## WSi₂ (space group I4/mmm), interstitial vanadium diffusion
r2SCAN results
magnetic moment of V at the transition state: 0 μ_B
V_rel (saddle point): 22.8 Å³
closest V-Si contact in the saddle-point configuration: 2.05 angstrom
closest V-W contact in the saddle-point configuration: 2.41 angstrom